Formula	Space group	System	Functional	D_calc [g/cm³]	Atomization energy per atom [eV per atom]	Electronic DOS g(E_F) [per eV per atom]
Zr4NbWN6	Pm	-	r²SCAN	8.80	6.99	0.32
Ag2Se3	R-3m	no spin	r²SCAN+rVV10	6.69	2.94	0.574